At the HSE06 ΔSCF on r²SCAN geometries level, a Zn vacancy next to a Sn atom occupying a Ga lattice site (V_Zn–Sn_Ga) in monoclinic InGaZnO4 (IGZO) [P2/m] (Ga and Zn ordered in rows, charge -1, atom: Sn with 5 O at 1.96 to 2.05 Å, part of the defect) (remark: such values missed their lab check, which had only other elements) shows a Sn 3d core-level shift with respect to Sn_Ga in the +1 charge state of -0.94 eV.